DFT results

When the carbon-platinum pair (C$_\text{i}$–Pt$_\text{Si}$) in diamond cubic silicon (charge +1, spin 1/2, about Cs symmetry, nucleus: Si with 1 C at 1.81 Å and 3 Si at 2.34 to 2.39 Å, 1.81 Å from the atom with the most spin) is calculated with HSE06 hybrid DFT (remark: the isotropic part lacks core polarization), the isotropic ²⁹Si hyperfine parameter A$_{iso}$ is 30.3 MHz and the ²⁹Si anisotropic hyperfine parameter b (with A∥ = a + 2b) is 0.81 MHz.
We ran r²SCAN+rVV10 on rev-vdW-DF2 geometries on an ordered monolayer of the thiol C2H6S (R-SH → RS* + ½ H2, R = ethyl) on adsorbate-free Co(0001) surface (5.44 molecules per square nanometre, with 2 in the computational cell) (remark: not checked against measurements; uncertain by about 0.2 μB) and found that its spin moment of the ferromagnetic slab after coating minus that before is 0.0 μB per molecule.
When an O atom (bonded to 1 In, 1 Ga and 1 Zn; to 2 In and 1 Ga without the defect; 1.79 Å from the defect) at an O vacancy (charge +2; the missing O was bonded to 2 Ga and 1 Zn; nearest metals Zn at 1.9 Å, Ga at 2.1 Å, Ga at 2.7 Å, In at 3.6 Å and Ga at 3.8 Å) in amorphous form of InGaZnO$_4$ is calculated with LAK on r²SCAN geometries (remark: such values missed their lab check; a learned potential made the glass; includes a lasting rearrangement of the glass), the ¹⁷O C_Q is 5.34 MHz.
When the reaction 1/2 H2(g) → H(surface) on initially bare Ru(0001), after adsorbing 23.8 H per nm² (0.76 nm² cell) is calculated with rev-vdW-DF2//r²SCAN+rVV10 (remark: r2SCAN+rVV10 missed its lab check), the cumulative average reaction energy up to this coverage, starting from zero is -0.25 eV and the mean differential reaction energy over the coverage step from 15.9 per nm² to this coverage is 0.35 eV.
When lithium diffusing by the vacancy mechanism in nickel monoaluminide (Pm$\bar{3}$m) (Al-site substitutional–vacancy pair, vacancy also on the Al site) is calculated with r2SCAN meta-GGA (remark: not checked against measurements; an upper bound; activation energies built on it missed their lab check), the migration barrier in all three dimensions is 2.19 eV and the highest saddle-point energy for solute jumps, relative to the most stable solute–vacancy pair is 1.62 eV.
When [Fe(NO$_2$)(H$_2$O)$_5$]2+ (solvent: water) (pentagonal bipyramidal, sextet, ligand bound by 2 O; ligand, in any protonation state: nitrite) is calculated with B3LYP-D4/C-PCM with 12 explicit outer waters, the average Fe–O bond distance to the ligand is 2.284 Å, the mean iron–oxygen distance for inner-sphere water ligands is 2.069 Å, the total number of HBs donated to the outer solvating waters is 9 and the total number of HBs accepted from the outer solvating waters is 1.
We ran HISS on O_i defect in amorphous In-Ga-Zn oxide, cation ratio In:Ga:Zn = 1:3:6 (at a site where it rests at charge 0 as a peroxide ion, with O bonded to Zn at 1.97 Å, In at 2.19 Å, and O bonded to Ga at 1.86 Å, Zn at 2.13 Å, Zn at 2.23 Å) (remark: a learned potential made the glass; not checked against measurements, and a related check on crystals missed; a single hole may be bound too weakly; one site in one model; a lower form of another sort isn't counted) and found that its charge-state transition level (0/-) under the CBM is 1.01 eV, its charge-state transition level (-/2-) under the CBM is 2.37 eV, its charge-state transition level (0/-) referenced to the VBM is 2.51 eV and its charge-state transition level (-/2-) referenced to the VBM is 1.15 eV.
We ran r2SCAN meta-GGA on P on the Mo site at the (114)[1$\bar{1}$0] symmetric tilt grain boundary in C11b MoSi$_2$ (replacing the least crowded molybdenum atom, one solute atom for every 0.81 nm²) (remark: not checked against measurements; the solute relaxes over 1 Å off that site) and found that its impurity segregation energy with respect to a substitutional lattice site in bulk MoSi$_2$ (negative if bound) is -2.82 eV.
When an In atom (bonded to 6 O; 3.52 Å from the defect) at an O vacancy holding one H (charge -1; as H on metal; the missing O was bonded to 2 Ga and 1 Zn; nearest metals Ga at 1.6 Å, Zn at 2.0 Å, In at 3.0 Å, Zn at 3.2 Å and Zn at 3.4 Å) in a-In–Ga–Zn–O with cation ratio In:Ga:Zn = 1:1:2 is calculated with HSE06 on r²SCAN geometries (remark: such values missed their lab check, which had only other elements; a learned potential made the glass; it may ionize in a larger cell; metals trap two of the electrons, and in HSE06 such forms are almost never as stable as charge +1; includes a lasting rearrangement of the glass), the ¹¹⁵In NQCC (C_Q) is 204 MHz.
We ran r²SCAN + dilute-defect thermodynamics on interstitial Ni in Ni3Si (Pm-3m) (Ni-Ni dumbbell on Ni's site, oriented about ⟨100⟩) (remark: not checked against measurements; uses lower magnetic states in which it wasn't relaxed) and found that its apparent defect formation energy at 300 °C, stoichiometric composition is 3.60 eV, its Arrhenius formation energy at 300 °C in Ni-rich material (0.2 at.% excess Ni) is 3.35 eV and its Arrhenius formation energy at 300 °C in Si-rich material (0.2 at.% excess Si) is 3.85 eV.
When the first transition state in the aqueous cleavage of the Si-Si bond of SiF-Si under the dimer of a nine-atom cage cut from Si(100) and capped with H (a cluster model of silicon) by F⁻ (3 further explicit waters, etchant at 1 mol/L, associative path; at this point: Si-F forms) is calculated with B3LYP-D4/C-PCM, the Si–Si_LG distance (LG: leaving group) is 2.409 Å, the magnitude of the imaginary vibrational frequency is 90 cm-1, the length of the partially formed Si-F bond is 2.139 Å and the angle θ between the incipient bond and the bond to the leaving group (LG) is 177 degrees.
We ran rev-vdW-DF2//r²SCAN+rVV10 on the ligand transfer F* + SiCl4 → Cl* + SiFCl3, which hands Cl to a top Al atom (originally bonded to 2 O and 2 F) on fluorinated α-Al$_2$O$_3$(0001) with 10.2 F/nm² (1.37 nm^2 surface supercell) (remark: not checked against measurements; the starting site has a lower form) and found that its adsorption energy E$_{ads}$ prior to reaction, with negative values for exothermic adsorption is -0.24 eV, its reaction energy from the separated reactants to the separated products is -0.27 eV, its energy of the adsorbed product state with respect to the separated reactants is -0.65 eV and its desorption energy of the product molecule is 0.37 eV.
We ran r²SCAN on r²SCAN+rVV10 geometries on an O atom (in C7H11HfO2; bonded to C and Hf; accepting an H bond from O) of the adsorbed product of the step O-Hf(MeCp)2(OMe)* + H2O → O-Hf(MeCp)(OH)(OMe)* + MeCpH (earlier: Hf(MeCp)2Me(OMe) binds at O-H and loses Me as CH4) on (101) surface of α-cristobalite SiO$_2$ with a single-silanol density of 4.9 nm⁻² (coverage = 0.61/nm2) (remark: the product may have lower forms) and found that its Bader charge on O in the ground state is -1.22 e, its O Bader charge (core-hole state, incl. hole charge) is -0.70 e and its adsorbate's uptake of Bader electrons in response to core ionisation (overstates the charge transfer) is 0.12.
When a Ga atom (bonded to 5 O; 3.18 Å from the defect) at interstitial H (charge -1; as H on metal; nearest metals In at 1.9 Å, In at 2.0 Å, Zn at 2.8 Å, In at 2.9 Å and Ga at 3.2 Å) in a-In–Ga–Zn–O with cation ratio In:Ga:Zn = 1:4:1 is calculated with HSE06 on r²SCAN geometries (remark: such values missed their lab check; a learned potential made the glass; usually not the lowest form at this charge), the ⁷¹Ga quadrupolar coupling constant C_Q is 21.9 MHz.
When rock-salt Ga$_{0.75}$Sc$_{0.25}$N doped with 4.17 at.% In (cation basis) (zero external stress, random alloy modelled by one Ga$_{34}$Sc$_{12}$In$_2$N$_{48}$ SQS) is calculated with r²SCAN+rVV10, the CN_eff(N) is 5.9 and the mean bond distance of N to its bonded neighbours is 2.148 Å.
When free-standing 2H-MoSe$_2$ monolayer with Ru at the Mo site is calculated with HSE06 hybrid DFT (remark: such sites, shapes and spins missed their lab check), the total spin moment, charge state 0 is 0.0 μB, the nearest-neighbor Ru–Se distance in charge state 0 is 2.41 Å, the Bader charge on Ru (q = 0) is 0.27 e, the nearest-neighbor Ru–Se distance in charge state -1 is 2.42 Å and the Bader charge on Ru (q = -1) is 0.31 e.
We ran LDA on r²SCAN+rVV10 geometries on a short-circuited Ru(0001)/Hf$_{0.5}$Zr$_{0.5}$O$_2$(111)/Ru(0001) capacitor with a polar Pca2_1 film (6 cation planes thick, ordered alloy, hcp Ru strained to fit the film, abrupt single-domain model, polarization counted from cubic fluorite, with Nb in place of all the outermost cations and 1/2 O added for each outermost cation at its top interface, polarized away from the top interface) (remark: the same calculation in HSE06 missed its lab check) and found that its electron Schottky barrier height with polarization pointing away from the interface is 1.20 eV, its electron barrier height for polarization directed toward the interface is 1.70 eV, its E$_F$ − E$_V$ at the interface that the polarisation points away from is 2.75 eV and its depth of the valence-band maximum below the electrode Fermi level (P toward the interface) is 2.25 eV.
We ran r²SCAN+rVV10 on Sc,Nb co-doped antipolar orthorhombic Pbca ZrO$_2$ with 6.25% Sc and 6.25% Nb on the cation sites (zero external stress, random alloy modelled by one Zr$_{28}$Sc$_2$Nb$_2$O$_{64}$ SQS) and found that its mean q$_B$(Sc) is 2.14 e, its mean q$_B$(Zr) is 2.69 e, its mean q$_B$(Nb) is 2.88 e and its mean q$_B$(O) is -1.33 e.
We ran TASK on r²SCAN geometries on 3C-SiC (F-43m) with N on 0.926% of the C sites (4.5×10²⁰ cm⁻³) (periodic array of neutral dopants, at the undoped r2SCAN lattice, no spin-orbit coupling) (remark: the same calculation in HSE06 missed its lab check) and found that its Fermi level position above the VBM is 2.289 eV, its electron optical effective mass is 0.309 m_e and its unscreened free-carrier plasma energy is 1.41 eV.
We ran PBE0-D3(BJ)//ωB97X-D3(BJ) on the gas-phase ion-pair formation e⁻ + AlCpCl2 → AlCpCl⁺ + Cl⁻ + e⁻ (remark: not checked against measurements) and found that its minimum energy thermochemically required for the reaction at 0 K is 7.14 eV.
When a gallium-on-cadmium substitution in greenockite (cadmium sulphide) is calculated with HSE06 hybrid DFT (remark: this method missed its lab check), the upper limit of the stable charge-state range is 1 e and the lowest stable defect charge state is 0.00 e.
When SrHfO$_3$ perovskite (epitaxial (001) film, -1% in-plane biaxial strain, P21/m symmetry, axes a$_{pc}$ ≤ b$_{pc}$) is calculated with DFT-LDA (remark: not checked against measurements), the lattice parameter a is 3.996 Å, the unit-cell edge length b is 3.996 Å, the unit cell parameter c is 4.068 Å, the cell volume divided by the number of formula units is 64.96 Å3, the average inter-octahedral bond angle at the shared anions is 155.1 degrees and the max. cell-angle deviation from 90° is 0.4 degrees.
We ran HSE06 hybrid DFT on molybdenum at an interstitial site in YAG garnet and found that its shortest Mo–O bond length, q = +6 is 1.76 Å, its shortest Mo–O bond length, q = +5 is 1.76 Å, its shortest Mo–O bond length, q = +4 is 1.88 Å, its shortest Mo–O bond length, q = +3 is 2.00 Å, its shortest Mo–O bond length, q = +2 is 1.98 Å and its shortest Mo–O bond length, q = +1 is 2.08 Å.
We ran LAK on r²SCAN geometries on an In atom (bonded to 5 O; 2.85 Å from the defect) at interstitial H (charge +1; as a hydroxyl; nearest metals Zn at 2.3 Å, Ga at 2.4 Å, Zn at 2.7 Å, In at 2.8 Å and Ga at 2.9 Å) in a-In–Ga–Zn–O with cation ratio In:Ga:Zn = 3:1:2 (remark: such values missed their lab check, which had only other elements; a learned potential made the glass) and found that its ¹¹⁵In NQCC (C_Q) is -164 MHz.
When the reaction SiCl(NH$_2$)$_3$(g) + e⁻ → SiCl(NH$_2$)$_2$⁻(g) + NH$_2$(g) is calculated with PBE0-D3(BJ)//ωB97X-D3(BJ) (remark: not checked against measurements), the minimum energy thermochemically required for the reaction at 0 K is 3.14 eV.
We ran transition-state theory on rev-vdW-DF2//r²SCAN+rVV10 on tricarbonyl(trimethylenemethane)ruthenium adsorbed on amorphous Si3N4 with 4.3 F and 4.3 NH per nm² (1.16 nm² cell, gas at 10 Pa) (remark: not checked against measurements; one patch of a glass that a learned potential made; the slab has a lower form) and found that its log10(θ) at adsorption-desorption equilibrium for the intact molecule, 250 °C, reactions ignored is -8.3.
We ran r²SCAN on HSE06 geometries on a ruthenium-on-hafnium substitution in baddeleyite-type hafnia (charge -3, spin 1/2, about C1 symmetry, nucleus: O with 3 Hf at 2.02 to 2.12 Å, 2.99 Å from the atom with the most spin) (remark: this charge is never the stable one; in a test radical the isotropic part was over 25% off the all-electron value) and found that its ¹⁷O A$_{iso}$ is -12.4 MHz and its ¹⁷O anisotropic HFCC A$_{aniso}$ (A∥ = A$_{iso}$ + 2A_aniso) is -3.53 MHz.
We ran rev-vdW-DF2 on the CH$_2$CH(O)CHC adsorbate on Ir(111) (remark: this method missed its lab check) and found that its ΔE$_f$ (vs. CH$_4$(g), H$_2$O(g), H$_2$(g)) is 3.88 eV.
We ran r2SCAN meta-GGA on titanium nitride (Fm$\bar{3}$m) (tensile axis ∥ [100], all other σ$_{ij}$ = 0) (remark: past the first instability in r2SCAN) and found that its transverse strain along [010] at 10% tensile strain is -1.4 %, its transverse strain along [010] at 12.5% tensile strain is -1.8 %, its transverse strain along [010] at 15% tensile strain is -2.1 % and its transverse strain along [010] at 17.5% tensile strain is -2.4 %.
We ran HSE06 hybrid DFT on tantalum at an interstitial site in 2H-molybdenum disulphide (remark: a lower state may be missing; this method missed its lab check on levels) and found that its E$_{ZPL}$ (hole capture, initial charge +1) is 1.04 eV, its lattice relaxation energy for hole capture by the +1 charge state is 0.11 eV, its ⟨ħω⟩ (h⁺ capture, initial q = +1) is 30 meV, its lower bound on the HR factor for hole capture at charge +1 is 3.5, its classical barrier for nonradiative hole capture in charge state +1 is 2.05 eV and its free-to-bound emission peak (radiative hole capture, initial q = +1) is 0.94 eV.
We ran BEEF-vdW on rescaled rev-vdW-DF2 geometries on one Mo atom filling a monovacancy 2.5 Å beneath the Cu(110) surface (remark: the same calculation in rev-vdW-DF2 missed its lab check on pure metals) and found that its Mo_Cu defect formation energy with chemical potentials from solid Mo and solid Cu is 1.76 eV and its energy of the impurity at this site relative to the same kind of site 3.7 Å deep (negative means more stable here) is 0.00 eV.
We ran r2SCAN meta-GGA on an O atom (bonded to 2 In, 1 Ga and 1 Zn at 1.93 to 2.26 Å) in a-In–Ga–Zn–O with cation ratio In:Ga:Zn = 4:1:1 (quenched structure 3, no defects) (remark: such values missed their lab check; a learned potential made the glass) and found that its ¹⁷O C_Q is 3.04 MHz and its electric-field-gradient (EFG) asymmetry η is 0.71.